Simulation summary

cubic ZnS (F-43m) with a 6.25% Ga fraction on the Zn sublattice (1.6×10²¹ cm⁻³), neutral dopants in a periodic supercell, undoped r2SCAN lattice parameters, without SOC by HSE06 on r2SCAN geometries (remark: not checked against measurements) => mean energy of the minority-spin Ga s level in the conduction band (above the valence band edge) 3.87 eV, bottom of the minority-spin Ga s level in the conduction band (above the valence band edge) 3.76 eV, top of the minority-spin Ga s level in the conduction band (above the valence band edge) 3.90 eV, filling of the minority-spin Ga s level in the conduction band 0.0 %, share on Ga of the minority-spin Ga s level in the conduction band 38 %